Simulation summary

Crystal & Symmetry & Case & Method & Remark & Result & lab value \\
\hline
hexagonal BN & - & -2% isotropic strain within the (0001) plane & r²SCAN & doubtful & hole mass (harmonic mean over directions) 1.216 m_e & - \\
RbLaZr2O6 & P4/mmm & - & SevenNet-l3i5 (machine-learned potential) & - & lowest optical phonon at the zone centre (negative if imaginary) -106.9 cm⁻¹ & - \\
Fe2CoPd & Cmmm & - & MACE-MPA-0 (machine-learned potential) & - & volume 12.9 Å³ per atom & - \\
ordered AlP$_{0.5}$As$_{0.5}$ & R3m, #160 & -0.5% isotropic strain within the (0001) plane & GGA-PBEsol & - & volume 21.5 Å³ per atom & - \\
ordered KTa$_{0.5}$Nb$_{0.5}$O$_3$ & Amm2, #38 & -1.5% isotropic strain within the (001) plane & GGA-PBEsol & - & energy relative to the unstrained cell 7.795 meV/atom; mean in-plane stress, positive in tension -6.304 GPa & - \\
LaIr3Ge2 & P6/mmm & - & GGA-PBEsol & - & density of states within about 0.2 eV of the Fermi level 0.341 states/eV per atom & - \\
yttrium boride (YB$_6$) & Pm$\bar{3}$m, #221 & - & GGA-PBEsol & without LO-TO splitting & top optical phonon 1370 cm⁻¹ & - \\
gallium aluminum oxide (GaAlO$_3$) & Cm, #8 & -2% isotropic strain within the (010) plane & GGA-PBE & - & lattice constant a 11.94 Å; lattice constant b 3.046 Å; lattice constant c 5.677 Å; density 4.795 g/cm³; mean distance to the nearest neighbour 1.825 Å; shortest distance from O to its first shell of neighbours 1.772 Å & - \\
cotunnite HfO2 & Pnma & +2% biaxial strain in the (010) plane & GGA-PBE & - & longest distance from Hf to its first shell of neighbours 2.262 Å; strain normal to the (010) plane -1.531 % & - \\
TlMnF3 & Pm-3m & +0.75% uniaxial strain along [001] & r²SCAN & - & volume 15.2 Å³ per atom & - \\
zinc blende TiC & F$\bar{4}$3m, #216 & - & r²SCAN & - & energy of formation -0.36 eV per atom & TiC (NaCl type, Fm-3m): formation enthalpy -183.8 kJ/mol, or -0.9525 eV/atom \\
Sn$_2$OF$_2$ & C2/m, #12 & +1% isotropic strain within the (001) plane & r2SCAN+rVV10 & doubtful: the k-points may have missed a band edge, or a crossing of bands & calculated band gap 2.77 eV & - \\